Calculated properties

crystal; symmetry; theory; result
olivine-type LiScSiO4; -; DFT (r2SCAN); E_form -3.23 eV atom⁻¹
lithium gadolinium ruthenium oxide (LiGd2RuO6); P21/c, #14; DFT-PBE; volume per atom 11.8 Å3/atom
LiNiAs; P63/mmc; DFT (r2SCAN); "density ρ 6.04 g/cm³; formation energy with respect to competing phases 117 meV atom⁻¹; E_coh per atom 3.50 eV atom⁻¹; total density of states (TDOS) at EF 0.42 per eV per atom"
KBrF4; P4/mmm, #123; PBE0; computed energy gap 5.70 eV
MnH2F4; Fdd2, #43; r²SCAN+U; E_form -2.20 eV atom⁻¹
C7H5N3S2; P1; PBE+D3; density ρ 1.41 g/cm³
Lu2YPt2 intermetallic; R-3, #148; DFT (r2SCAN); E_form -1.14 eV atom⁻¹
NaLiAu2S4; C2/m; DD-r²SCANH with spin-orbit coupling; excess of the smallest direct bandgap over the fundamental bandgap at the DD-r2SCANH level 0.85 eV